First-principles data

Task: estimate the r2SCAN+rVV10 result for Ag₁₄Mn₂Te₉ (space group P1̄, no. 2).
Answer: computed least direct gap 0.26 eV and computed band gap with spin-orbit coupling 0.15 eV

Measurements on Cu3SbS3 (I-43m) find a band gap of 1.0 eV (approximate). Measurements on Cu3SbS3 (phase not stated) find a band gap of 1.83 eV (approximate value).
Q: What does HSE06 give for Cu₃SbS₃ (space group P2₁2₁2₁, no. 19)?
A: The computed least direct gap is 2.19 eV, the computed band gap with spin-orbit coupling is 1.94 eV and the computed least direct gap with spin-orbit coupling is 2.09 eV.

Q: What does r2SCAN+rVV10 give for Tl3CuO2 (space group Pnnm)?
A: The computed least direct gap is 0.15 eV and the computed band gap with spin-orbit coupling is 0.00 eV.

Q: What does HSE06 give for SnNbI₆ (space group C2/m, no. 12)?
A: The computed least direct gap is 0.94 eV.

Q: What does GW (G₀W₀@HSE06) give for Y₅Mo₂O₁₂ (space group C2, no. 5)?
A: The computed least direct gap is 1.89 eV, the computed band gap with spin-orbit coupling is 1.89 eV, the distance between the two spins' valence tops is 1.25 eV, the distance between the two spins' conduction bottoms is 0.15 eV, the quasiparticle weight at valence top is 0.78 and the quasiparticle weight at conduction bottom is 0.78.

Q: What does HSE06 give for MnGe2I6 (space group P-31m)?
A: The computed least direct gap is 3.04 eV and the computed band gap with spin-orbit coupling is 2.93 eV.

Q: What does HSE06 give for Mo₂NCl₈ (space group P2/c, no. 13)?
A: The computed least direct gap is 1.45 eV.

Q: What does HSE06 give for BiCd₂InO₆ (space group R3, no. 146)?
A: The computed least direct gap is 1.64 eV, the computed band gap with spin-orbit coupling is 1.64 eV and the computed least direct gap with spin-orbit coupling is 1.64 eV.